crystal; space group; method; remark; ΔE_mix vs. R-3m Ca3P2O8 and R-3m Ca3As2O8 [meV/atom]
Ca3AsPO8; R3m; revTPSS; doubtful: it includes the strain energy of another functional's geometry; 11.23